Simulation summary

When Rb3AcPu2O9 (P-3m1) is calculated with r²SCAN shifted to the HSE06 gap, the calculated blueshift of the absorption onset from the bandgap is 0.06 eV, the absorption threshold for vertical transitions at α = 10 μm⁻¹ is 3.75 eV, the α at 589 nm (direct transitions only) is 0.00 per μm and the ideal solar conversion efficiency of a 0.5 micron thick PV cell without phonon-assisted absorption is 7.7 %.
When orthorhombic WO₅P (Fddd) is calculated with r²SCAN+U shifted to the HSE06 gap, the calculated blueshift of the absorption onset from the bandgap is 0.46 eV, the absorption threshold for vertical transitions at α = 10 μm⁻¹ is 3.24 eV, the α at 589 nm (direct transitions only) is 2.6 per μm and the ideal solar conversion efficiency of a 0.5 micron thick PV cell without phonon-assisted absorption is 16.7 %.
We ran r²SCAN shifted to the HSE06 gap on CrCm2O6 (C2/c) and found that its calculated blueshift of the absorption onset from the bandgap is 0.07 eV, its absorption threshold for vertical transitions at α = 10 μm⁻¹ is 2.82 eV, its α at 589 nm (direct transitions only) is 0.00 per μm and its ideal solar conversion efficiency of a 0.5 micron thick PV cell without phonon-assisted absorption is 9.6 %.
We ran r²SCAN+U+rVV10 shifted to the HSE06 gap on tetragonal AuMnCs₂Cl₆ (I4/mmm) and found that its calculated blueshift of the absorption onset from the bandgap is 0.15 eV, its absorption threshold for vertical transitions at α = 10 μm⁻¹ is 1.59 eV, its α at 589 nm (direct transitions only) is 26 per μm and its ideal solar conversion efficiency of a 0.5 micron thick PV cell without phonon-assisted absorption is 28.0 %.
We ran r²SCAN+rVV10 shifted to the HSE06 gap on monoclinic RbSiHSe₃ (C2/m) and found that its calculated blueshift of the absorption onset from the bandgap is 0.54 eV, its absorption threshold for vertical transitions at α = 10 μm⁻¹ is 3.67 eV, its α at 589 nm (direct transitions only) is 0.00 per μm and its ideal solar conversion efficiency of a 0.5 micron thick PV cell without phonon-assisted absorption is 2.7 %.
We ran r²SCAN+rVV10 shifted to the HSE06 gap on tetragonal Bi₂Se₂Cl₇ (P4/n) and found that its calculated blueshift of the absorption onset from the bandgap is 0.06 eV, its absorption threshold for vertical transitions at α = 10 μm⁻¹ is 2.27 eV, its α at 589 nm (direct transitions only) is 0.00 per μm and its ideal solar conversion efficiency of a 0.5 micron thick PV cell without phonon-assisted absorption is 16.9 %.
We ran r²SCAN+rVV10 shifted to the HSE06 gap on triclinic C₁₉H₁₈N₂ (P-1) and found that its calculated blueshift of the absorption onset from the bandgap is 0.02 eV, its absorption threshold for vertical transitions at α = 10 μm⁻¹ is 3.23 eV, its α at 589 nm (direct transitions only) is 0.00 per μm and its ideal solar conversion efficiency of a 0.5 micron thick PV cell without phonon-assisted absorption is 2.7 %.
We ran r²SCAN+rVV10 shifted to the HSE06 gap on tetragonal EuFrSb (P4/nmm) and found that its calculated blueshift of the absorption onset from the bandgap is 0.12 eV, its absorption threshold for vertical transitions at α = 10 μm⁻¹ is 1.72 eV, its α at 589 nm (direct transitions only) is 12 per μm and its ideal solar conversion efficiency of a 0.5 micron thick PV cell without phonon-assisted absorption is 26.8 %.
We ran r²SCAN+rVV10 shifted to the HSE06 gap on triclinic C₆H₁₀N₂₀O₆ (P-1) and found that its calculated blueshift of the absorption onset from the bandgap is 0.24 eV, its absorption threshold for vertical transitions at α = 10 μm⁻¹ is 3.25 eV, its α at 589 nm (direct transitions only) is 0.00 per μm and its ideal solar conversion efficiency of a 0.5 micron thick PV cell without phonon-assisted absorption is 4.6 %.
We ran r²SCAN+rVV10 shifted to the HSE06 gap on monoclinic ZrPu₂K₂Se₆ (C2/m) and found that its calculated blueshift of the absorption onset from the bandgap is 0.90 eV, its absorption threshold for vertical transitions at α = 10 μm⁻¹ is 2.56 eV, its α at 589 nm (direct transitions only) is 0.051 per μm and its ideal solar conversion efficiency of a 0.5 micron thick PV cell without phonon-assisted absorption is 9.6 %.
When monoclinic NpU₂N₆ (C2/m) is calculated with r²SCAN shifted to the HSE06 gap, the calculated blueshift of the absorption onset from the bandgap is 0.64 eV, the absorption threshold for vertical transitions at α = 10 μm⁻¹ is 1.83 eV, the α at 589 nm (direct transitions only) is 14 per μm and the ideal solar conversion efficiency of a 0.5 micron thick PV cell without phonon-assisted absorption is 18.0 %.
We ran r²SCAN shifted to the HSE06 gap on monoclinic Zr₃Mn₂S₈ (C2/m) and found that its calculated blueshift of the absorption onset from the bandgap is 0.47 eV, its absorption threshold for vertical transitions at α = 10 μm⁻¹ is 2.24 eV, its α at 589 nm (direct transitions only) is 4.9 per μm and its ideal solar conversion efficiency of a 0.5 micron thick PV cell without phonon-assisted absorption is 19.9 %.
We ran r²SCAN+rVV10 shifted to the HSE06 gap on orthorhombic UPt₃Rb₂Se₆ (Fmmm) and found that its calculated blueshift of the absorption onset from the bandgap is 0.09 eV, its absorption threshold for vertical transitions at α = 10 μm⁻¹ is 2.96 eV, its α at 589 nm (direct transitions only) is 2.2 per μm and its ideal solar conversion efficiency of a 0.5 micron thick PV cell without phonon-assisted absorption is 21.2 %.
We ran r²SCAN+U shifted to the HSE06 gap on AgNi(SO4)2 (P-1) and found that its calculated blueshift of the absorption onset from the bandgap is 0.03 eV, its absorption threshold for vertical transitions at α = 10 μm⁻¹ is 1.33 eV, its α at 589 nm (direct transitions only) is 27 per μm and its ideal solar conversion efficiency of a 0.5 micron thick PV cell without phonon-assisted absorption is 32.1 %.
When CsTlGeI4 (I4mm) is calculated with r²SCAN+rVV10 shifted to the HSE06 gap, the calculated blueshift of the absorption onset from the bandgap is 0.01 eV, the absorption threshold for vertical transitions at α = 10 μm⁻¹ is 1.75 eV, the α at 589 nm (direct transitions only) is 15 per μm and the ideal solar conversion efficiency of a 0.5 micron thick PV cell without phonon-assisted absorption is 32.6 %.
When trigonal IrRbIO₆ (P312) is calculated with r²SCAN shifted to the HSE06 gap, the calculated blueshift of the absorption onset from the bandgap is 0.01 eV, the absorption threshold for vertical transitions at α = 10 μm⁻¹ is 1.89 eV, the α at 589 nm (direct transitions only) is 15 per μm and the ideal solar conversion efficiency of a 0.5 micron thick PV cell without phonon-assisted absorption is 26.8 %.